Simulation summary

| Compound | System | Functional | Remark | Change in zero-point energy from the adsorbed reactant to the transition state [eV] | ZPE correction to the transition-state energy relative to the separated reactants [eV] | ZPE(adsorbed reactant state) − ZPE(separated reactants) [eV] | ZPE correction to the reaction energy (separated reactants → separated products) [eV] |
|---|---|---|---|---|---|---|---|
| amorphous SiO2 with 4.1 × 10¹⁴ F atoms/cm² | etch step (*O)SiF3 + CHF3(g) → *OCHF2 + SiF4(g) (CHF3 breaking the last Si-O back bond; once the site has reacted with 2 HF), initial coordination shell of the reacting Si: 3 F at 1.56, 1.57 and 1.57 Å plus 1 O at 1.60 Å, scissile bond 1.60 Å, supercell area 1.45 nm² | r2SCAN+rVV10 | one patch of a glass that a learned potential made; one site of one small amorphous model; the surface is metastable, as it has a lower form | -0.03 | -0.02 | 0.02 | 0.00 |